Calculated properties

## Mg3V2O8 (Cmce), Sb on the Mg site (Sb(Mg)) (site 2 of 2), 1 in every 6 substituted
r2SCAN+D3(BJ) results
substitution energy: 6.3 eV

## MgCd2Hg4Te7 (P1), Al on the Cd site (Al(Cd)) (site 2 of 2), 1 in every 4 substituted
r²SCAN results
remark: doubtful
substitution energy: 0.6 eV

## Ca2Pt2Sn (C2/m), As on the Sn site (As(Sn)), 1 in every 6 substituted
r2SCAN+D3(BJ) results
substitution energy: -0.3 eV

## delafossite YCuO2 (R-3m), Lu on the Y site (Lu(Y)), 1 in every 7 substituted
HSE results
remark: doubtful: it includes the strain energy of another functional's geometry
substitution energy: 0.2 eV

## GaAl5 (P-3m1), Ge on the Ga site (Ge(Ga)), 1 in every 4 substituted
MACE-MPA-0 (machine-learned potential) results
substitution energy: 0.3 eV

## Ca2MnNi4Ge3 (C222), Y substituting for Ca, 1 in 6
r²SCAN results
remark: not the ground state
substitution energy: -0.9 eV

## Ge2SbTe4 (P-1), Cl on the Te site (Cl(Te)) (5-fold site), 1 in every 20 substituted
GGA-PBEsol results
substitution energy: -0.9 eV

## TaIr (Pmma), Ca substituting for Ta (site 1 of 2), 1 in 12
r²SCAN results
substitution energy: 2.0 eV

## Pt9AgCu2 (P4/mmm), Pb on the Ag site (Pb(Ag)), 1 in every 4 substituted
GGA-PBEsol results
substitution energy: 0.0 eV

## PdTe2 (P-3m1), Re on the Pd site (Re(Pd)), 1 in every 9 substituted
HSE results
remark: doubtful: it includes the strain energy of another functional's geometry
substitution energy: 2.0 eV

## 2H-ScCuO2, vanadium on the Sc site, 1 in every 8 substituted
r²SCAN results
remark: doubtful: the run may have ended in a false, metastable or unconverged electronic or spin state
substitution energy: 3.4 eV

## ZrAuAl2 (P4/mmm), Hg on the Al site (Hg(Al)), 1 in every 16 substituted
GGA-PBEsol results
remark: doubtful
substitution energy: 0.8 eV

## Pt3In4 (R-3m), Cd on the In site (Cd(In)) (7-fold site), 1 in every 16 substituted
OFR2 results
remark: doubtful: it includes the strain energy of another functional's geometry
substitution energy: 0.4 eV

## Ca2Al2O5 (Ima2), Nb substituting for Ca, 1 in 8
GGA-PBEsol results
substitution energy: 5.6 eV

## Ti4AuIn3 (P4/mmm), Zn substituting for In (site 2 of 2), 1 in 12
PET-MAD-S 1.6 (machine-learned potential) results
substitution energy: 0.0 eV

## PdHgRh2O6 (Cmmm), Cl on the O site (Cl(O)) (2-fold site), 1 in every 18 substituted
GGA-PBEsol results
substitution energy: 1.5 eV